DFT results

* the product complex of the gas-phase ligand exchange TaH3F2 + SiH4 → TaH4F + SiH3F, singlet: ωB97M-V//ωB97X-D3(BJ) (remark: not checked against measurements) enthalpy at 298 K relative to the separated reactants 41.9 kJ/mol